Cd4S2SeTe [I-42m] by Stillinger-Weber (force field) => volume 28 Å³ per atom
K2TeCl4I2 [No. 139], at 4.5 GPa by r²SCAN+D3(BJ)-ATM => lowest optical phonon at the zone centre (negative if imaginary) -76.34 cm⁻¹, mean electronic relative permittivity 4.678, long-wavelength refractive index (mean over directions) 2.163, birefringence (extraordinary less ordinary index) 0.379
AcLi2NaP2 [No. 164] by LDA => energy of formation -1.0 eV per atom
beta-BeO, -2% uniaxial strain along [110] by HSE06 (remark: without LO-TO splitting) => top optical phonon 1005 cm⁻¹ [measured: unstrained BeO (bromellite, P63mc): highest zone-centre phonon 1097 cm⁻¹ (Raman)]